First-principles data

Co1 Cu1 In2 Ni2 [P3m1], +3% biaxial strain in the (0001) plane by PBEsol → length of lattice vector a 4.350 angstrom, c-axis lattice parameter 5.124 angstrom, density ρ 9.287 g/cc, avg. NN distance rNN 2.518 angstrom, d_min(Cu–first shell) 2.551 angstrom, longest Cu–neighbour distance in the first coordination sphere 2.983 angstrom